Simulation summary

Within r²SCAN+rVV10, Pd₇Se₄(010) grown on hexagonal BN(0001) is found to have a smallest cross-interface atomic separation of 2.39 Å and a dipole potential step across the interface of 0.723 eV.
Within r²SCAN+rVV10 with HSE06 band edges, BaSnO₃(110) covered by Zn₂SnO₄(010) [spinel (110)] is found to have a valence band step from BaSnO₃ to Zn₂SnO₄ of 0.0310 eV and a conduction band step from BaSnO₃ to Zn₂SnO₄ of 0.262 eV.
NaI(100) covered by ScPtSb(100) was studied in r²SCAN+rVV10 with HSE06 band edges, where its valence band step from NaI to ScPtSb equals 3.59 eV and its conduction band step from NaI to ScPtSb equals -0.104 eV.
Within r²SCAN+rVV10, Pm-3m LuPd(110) on F-43m AlP(110) (remark: this method failed a lab check: work of separation) is found to have a work of separation (WoS) of 1.80 J/m^2.